First-principles data

Q: What does DFT-r2SCAN give for Zn2Hf2SO5 (space group P1)?
A: The ΔEf is -2.6 eV per atom.

Task: estimate the LAK result for triclinic LiCsTeBr₅Cl (space group P1, triclinic) (remark: doubtful: it includes the strain energy of another functional's geometry).
Answer: ΔEf -1.3 eV per atom